Computed values

| compound | space group | case | method | electron effective mass [m0] |
|---|---|---|---|---|
| Sn<sub>3</sub>SrBa<sub>2</sub>O<sub>9</sub> | Cmmm, orthorhombic | - | vdW-DF-C09 | 0.12 |
| TaAuBr<sub>6</sub> | R-3, rhombohedral | at 4 GPa | r2SCAN | 0.89 |